Calculated properties

Q: What does DFT-HSE06 give for a pair made of silicon on the hafnium site and the oxygen self-interstitial in HfZrO4 (space group Pc, no. 7) (polar orthorhombic phase, Hf and Zr in alternate (001) planes, charge -1, spin 1/2, about C1 symmetry, nucleus: O with 1 Si at 1.75 Å, 1 O at 1.98 Å and 2 Zr at 2.14 to 2.29 Å, part of the defect and with the most spin) (remark: this charge is never the stable one)?
A: The isotropic ¹⁷O hyperfine constant A_iso is -74.3 MHz, the anisotropic ¹⁷O hyperfine coupling constant b (A∥ = a + 2b) is -81.9 MHz, the site spin magnetisation (Voronoi-cell integration) is 0.483 electrons, the PAW-sphere s spin population of the atom is 0.012 electrons and the atomic p spin population ρ_p (PAW sphere) is 0.423 electrons.

Task: estimate the DFT-HSE06 result for a pair made of gallium on the zirconium site and niobium on the zirconium site in monoclinic ZrO2 (charge -1, spin 1/2, about C1 symmetry, nucleus: O with 1 Nb at 2.13 Å and 3 Zr at 2.16 to 2.28 Å, 2.13 Å from the atom with the most spin).
Answer: isotropic ¹⁷O hyperfine constant A_iso 0.93 MHz, anisotropic ¹⁷O hyperfine coupling constant b (A∥ = a + 2b) -2.70 MHz, electric quadrupole interaction constant eQV_zz/h of O-17 1.13 MHz, EFG asymmetry parameter η 0.82, site spin magnetisation (Voronoi-cell integration) 0.024 electrons and atomic p spin population ρ_p (PAW sphere) 0.002 electrons

Task: estimate the DFT-HSE06 result for a pair made of hafnium on the yttrium site and hydrogen at an interstitial site in cubic Y2O3 (charge +1, spin 1/2, on the Y site with 6 O at a mean 2.28 Å, about C1 symmetry, nucleus: O with 4 Y at 2.26 to 2.33 Å and 1 H at 2.48 Å, 2.48 Å from the atom with the most spin) (remark: this charge is never the stable one).
Answer: isotropic ¹⁷O hyperfine constant A_iso -14.0 MHz, anisotropic ¹⁷O hyperfine coupling constant b (A∥ = a + 2b) -9.46 MHz, electric quadrupole interaction constant eQV_zz/h of O-17 -1.13 MHz, EFG asymmetry parameter η 0.46, site spin magnetisation (Voronoi-cell integration) 0.053 electrons and PAW-sphere s spin population of the atom 0.002 electrons

Task: estimate the r²SCAN on HSE06 geometries result for a pair made of zinc on the aluminum site and a vacancy on the aluminum sublattice in corundum (Al2O3) (charge -1, spin 3/2, about C1 symmetry, nucleus: O with 4 Al at 1.86 to 2.07 Å, 2.28 Å from the atom with the most spin) (remark: the ground state is unsure; in a test radical the isotropic part was over 25% off the all-electron value).
Answer: isotropic ¹⁷O hyperfine constant A_iso -12.4 MHz and anisotropic ¹⁷O hyperfine coupling constant b (A∥ = a + 2b) -8.23 MHz

Task: estimate the DFT-HSE06 result for a pair made of carbon on the oxygen site and lithium at an interstitial site in monoclinic HfO2 (charge 0, spin 1/2, on the O site with 4 Hf at a mean 2.20 Å, about C1 symmetry, nucleus: O with 3 Hf at 2.07 to 2.17 Å and 1 Li at 2.08 Å, 2.79 Å from the atom with the most spin).
Answer: isotropic ¹⁷O hyperfine constant A_iso -8.45 MHz, anisotropic ¹⁷O hyperfine coupling constant b (A∥ = a + 2b) -3.10 MHz, electric quadrupole interaction constant eQV_zz/h of O-17 1.32 MHz, EFG asymmetry parameter η 0.52, site spin magnetisation (Voronoi-cell integration) 0.019 electrons and PAW-sphere s spin population of the atom 0.001 electrons

Task: estimate the PBEsol on HSE06 geometries result for C on N's site next to C on N's site in Si2N2O (space group Cmc21) (charge -1, spin 1/2, about C1 symmetry, nucleus: O with 2 Si at 1.61 to 1.63 Å, 2.79 Å from the atom with the most spin).
Answer: isotropic ¹⁷O hyperfine constant A_iso -11.5 MHz, anisotropic ¹⁷O hyperfine coupling constant b (A∥ = a + 2b) -1.99 MHz, electric quadrupole interaction constant eQV_zz/h of O-17 -4.88 MHz and site spin magnetisation (Voronoi-cell integration) 0.013 electrons

Task: estimate the r²SCAN on HSE06 geometries result for manganese on the hafnium site in hafnon (HfSiO4) (charge +2, spin 5/2, about Cs symmetry, nucleus: O with 1 Si at 1.66 Å, 1 Mn at 1.85 Å and 1 Hf at 2.21 Å, 1.85 Å from the atom with the most spin) (remark: in a test radical the isotropic part was over 25% off the all-electron value).
Answer: isotropic ¹⁷O hyperfine constant A_iso 0.23 MHz and anisotropic ¹⁷O hyperfine coupling constant b (A∥ = a + 2b) 2.73 MHz

Task: estimate the r²SCAN on HSE06 geometries result for F on O's site next to Hf on Ge's site in alpha-quartz GeO2 (space group P3121) (charge 0, spin 1/2, about C1 symmetry, nucleus: O with 2 Ge at 1.74 to 1.75 Å, 3.37 Å from the atom with the most spin) (remark: this charge is never the stable one; in a test radical the isotropic part was over 25% off the all-electron value).
Answer: isotropic ¹⁷O hyperfine constant A_iso -13.4 MHz and anisotropic ¹⁷O hyperfine coupling constant b (A∥ = a + 2b) -1.16 MHz

Task: estimate the r²SCAN on HSE06 geometries result for manganese on the gallium site in InGaZnO4 (space group P2/m, no. 10) (Ga and Zn ordered in rows, charge -1, spin 5/2, about Cs symmetry, nucleus: O with 2 Zn at 1.93 Å, 1 Ga at 2.01 Å and 1 Mn at 2.06 Å, 2.06 Å from the atom with the most spin) (remark: in a test radical the isotropic part was over 25% off the all-electron value).
Answer: isotropic ¹⁷O hyperfine constant A_iso -9.99 MHz and anisotropic ¹⁷O hyperfine coupling constant b (A∥ = a + 2b) -1.01 MHz

Task: estimate the PBEsol on HSE06 geometries result for silver on the silicon site in alpha-quartz SiO2 (charge +1, spin 1, about C1 symmetry, nucleus: O with 1 Si at 1.63 Å and 1 Ag at 1.89 Å, 2.88 Å from the atom with the most spin) (remark: a lower, rearranged state exists; may be spin-contaminated).
Answer: isotropic ¹⁷O hyperfine constant A_iso -4.73 MHz, anisotropic ¹⁷O hyperfine coupling constant b (A∥ = a + 2b) 7.72 MHz, electric quadrupole interaction constant eQV_zz/h of O-17 -6.30 MHz and site spin magnetisation (Voronoi-cell integration) 0.125 electrons

Q: What does DD-PBE0 on HSE06 geometries give for a pair made of yttrium on the titanium site and yttrium on the titanium site in anatase (TiO2) (charge -1, spin 1/2, about C1 symmetry, nucleus: O with 3 Ti at 1.93 to 1.97 Å, 2.76 Å from the atom with the most spin, mean of 2 alike)?
A: The isotropic ¹⁷O hyperfine constant A_iso is -5.55 MHz, the anisotropic ¹⁷O hyperfine coupling constant b (A∥ = a + 2b) is -4.40 MHz, the electric quadrupole interaction constant eQV_zz/h of O-17 is -1.10 MHz and the site spin magnetisation (Voronoi-cell integration) is 0.024 electrons.

Q: What does DD-PBE0 on HSE06 geometries give for a pair made of magnesium on the gallium site and magnesium on the gallium site in monoclinic Ga2O3 (charge +1, spin 3/2, on the Ga site with 6 O at a mean 2.00 Å and the Ga site with 6 O at a mean 2.00 Å, about C1 symmetry, nucleus: O with 2 Ga at 1.91 to 2.10 Å and 1 Mg at 2.14 Å, 3.15 Å from the atom with the most spin)?
A: The isotropic ¹⁷O hyperfine constant A_iso is -18.0 MHz, the anisotropic ¹⁷O hyperfine coupling constant b (A∥ = a + 2b) is -43.7 MHz, the electric quadrupole interaction constant eQV_zz/h of O-17 is -14.3 MHz and the site spin magnetisation (Voronoi-cell integration) is 0.887 electrons.

Task: estimate the r²SCAN on HSE06 geometries result for a pair made of scandium on the magnesium site and scandium on the magnesium site in MgO (charge 0, spin 1, about D2h symmetry, nucleus: O with 5 Mg at 2.07 to 2.12 Å and 1 Sc at 2.25 Å, 2.25 Å from the atom with the most spin, mean of 4 alike) (remark: in a test radical the isotropic part was over 25% off the all-electron value).
Answer: isotropic ¹⁷O hyperfine constant A_iso -0.96 MHz and anisotropic ¹⁷O hyperfine coupling constant b (A∥ = a + 2b) -0.54 MHz